Within r²SCAN, Sc6S2Se (C2/m) is found to have a crystal density of 3.793 g/cm³, a mean nearest-neighbour distance of 2.650 Å, a unit-cell edge length a of 11.77 Å, a lattice constant b of 3.572 Å, a length of lattice vector c of 8.601 Å and a conventional unit cell angle β of 90.48 °. Within optPBE-vdW, a neutral vacancy on the Na sublattice in Na2SrO2 (P-3m1) (45 atoms per supercell, pure elements as reference) (remark: doubtful: it includes the strain energy of another functional's geometry) is found to have a formation energy of 2.35 eV. Within WC, the ordered Cd0.5Hg0.5S(010) surface (Pmc21) (21.5 Å thick) is found to have a CBM depth below vacuum of 5.21 eV. the CsNa2CuS2(100) surface (I4/mmm) (7.4 Å thick) was studied in HSE (remark: doubtful: the cells may differ in a second way, such as a distortion that only some of them made, so their differences needn't come from the stated change), where its CBM depth below vacuum equals 1.97 eV. Within r²SCAN, ordered Al0.5Ga0.5O (Imm2) is found to have a cell volume per atom of 13.1 Å³/atom. Within r²SCAN, the RbTlAu2I4(001) surface (I222) (13.0 Å thick) is found to have a surface energy σ of 0.10 J/m². Within GGA-PBEsol, SrTaNO2 (Pmc21) is found to have a shear modulus (VRH average) of 97.08 GPa, a VRH Young's modulus of 245.4 GPa, a ν_VRH of 0.264, a speed of sound (longitudinal, polycrystalline) of 6.166 km/s, a vt (polycrystal) of 3.492 km/s and a Debye temperature ΘD from the average sound velocity of 490.1 K. Within LDA, the VPd2Cu(110) surface (P4/mmm) (5.8 Å thick) is found to have a DOS within ~0.2 eV of EF of 0.963 states/eV per atom.